Calculated properties

bare Mo(110) versus amorphous SiO2 with 4.1 OH per nm², initial uptake of trimethylgallium after the inhibitor aniline (100 Pa; a full layer wherever it stays), precursor at 10 Pa by transition-state theory on rev-vdW-DF2//r2SCAN+rVV10 (no better than guessing on published processes) (remark: this method missed its lab check on sticking probabilities; first steps on ideal surfaces, not a film's selectivity; one patch of a glass that a learned potential made; the slab has a lower form; this approach missed its lab check on selectivity) => log10 of the uptake rate ratio of Mo(110) to SiO2 at 150 °C -15.1, log10 of the uptake rate ratio of Mo(110) to SiO2 at 250 °C -12.2, log10 of the uptake rate ratio of Mo(110) to SiO2 at 350 °C -10.3